Calculated properties

PET-OMAD-S (machine-learned potential) run on Sn3Si5 (space group P-43m), on the lattice of Si5Ge3 finished: lowest optical phonon at the zone centre (negative if imaginary) = -46.75 cm⁻¹
PBEsol+D3(BJ) run on rhombohedral antimony tritelluride (Sb2Te3) (space group R-3m, No. 166), biaxial ε_∥ = +2%, (0001) plane finished: lowest optical phonon at the zone centre (negative if imaginary) = 58.03 cm⁻¹
DFT (PBEsol) run on ZrSi2N4 (space group R3m), +2.4% biaxial strain in the (0001) plane finished: lowest optical phonon at the zone centre (negative if imaginary) = 56.27 cm⁻¹, mean electronic relative permittivity = 7.661, long-wavelength refractive index (mean over directions) = 2.768, birefringence (extraordinary less ordinary index) = 0.126
MACE-MPA-0 (machine-learned potential) run on orthorhombic ordered Si0.5Ge0.5 (space group Ama2, No. 40), [001], [010] shear strain component = +1.5% finished: lowest optical phonon at the zone centre (negative if imaginary) = 83.55 cm⁻¹
CHGNet 0.3.0 (machine-learned potential) run on tetragonal diplatinum silicide, +2.4% uniaxial strain parallel to [100] finished: lowest optical phonon at the zone centre (negative if imaginary) = 68.53 cm⁻¹
DFT (PBEsol) run on orthorhombic YSc2N3 (space group Immm, No. 71), -0.5% uniaxial strain parallel to [100] finished: lowest optical phonon at the zone centre (negative if imaginary) = 157.7 cm⁻¹
SevenNet-0 (machine-learned potential) run on monoclinic Sr2ZrSnO6 (space group C2/m, No. 12) finished: lowest optical phonon at the zone centre (negative if imaginary) = 74.64 cm⁻¹
PET-OMat-S (machine-learned potential) run on trigonal ordered Ge0.5Si2Sn0.5C2 (space group P3m1, No. 156) finished: lowest optical phonon at the zone centre (negative if imaginary) = 81.58 cm⁻¹
DFT (PBE) run on NiF2 (space group P42/mnm), on the lattice of VF2 finished: lowest optical phonon at the zone centre (negative if imaginary) = 103.2 cm⁻¹
DFT (PBE) run on tetragonal MoAl2 (space group I4/mmm, No. 139) finished: lowest optical phonon at the zone centre (negative if imaginary) = 238.7 cm⁻¹
DFT (LDA) run on SiPN3 (space group Amm2) finished: lowest optical phonon at the zone centre (negative if imaginary) = -79.98 cm⁻¹
DFT (PBE) run on wurtzite AlN (space group P63mc), +2.4% shear strain between [0001] and [1-100] finished: lowest optical phonon at the zone centre (negative if imaginary) = 236.9 cm⁻¹, mean electronic relative permittivity = 4.546; vs measured: unstrained AlN (P63mc): electronic permittivity 4.6
DFT (PBE) run on rhombohedral ordered Mg0.5Cd0.5Te (space group R3m, No. 160) finished: lowest optical phonon at the zone centre (negative if imaginary) = 34.27 cm⁻¹
r²SCAN+D3(BJ) run on orthorhombic silver(I) nitrite (AgNO2) (space group Imm2, No. 44), +1.2% uniaxial strain parallel to [100] finished: lowest optical phonon at the zone centre (negative if imaginary) = 40.04 cm⁻¹
PET-OMat-S (machine-learned potential) run on tetragonal TiMoAl6 (space group P4/mmm, No. 123) finished: lowest optical phonon at the zone centre (negative if imaginary) = 141.9 cm⁻¹
DFT (PBE) run on orthorhombic Cd2ZnS3 (space group Imm2, No. 44), pressurized to 3 GPa finished: lowest optical phonon at the zone centre (negative if imaginary) = 45.56 cm⁻¹, mean electronic relative permittivity = 6.090, long-wavelength refractive index (mean over directions) = 2.468